First-principles data

- α-cristobalite SiO2(101) with 4.9 Q³ silanols/nm², C atom (in C4H11N2Sb; bonded to 3 H and N; C-N 1.45 Å) of the adsorbed product of the step O-Sb(NMe2)2* + H → O-Sb(NMe2)(NMeCH2)* + H2 (earlier: Sb(NMe2)3 binds at O-H and loses NMe2 as HNMe2), coverage 0.61 × 10¹⁴ cm⁻²: r²SCAN ΔSCF on r²SCAN+rVV10 geometries (remark: not checked against measurements; the product may have lower forms; less sure, as electrons probably drifted into a level that the hole pulls down) core-level C 1s binding-energy shift (relative to C bonded to 3 H and N in gaseous Sb(NMe2)3) 0.91 eV, final-state (screening) part of the C 1s shift (relative to C bonded to 3 H and N in gaseous Sb(NMe2)3) -0.43 eV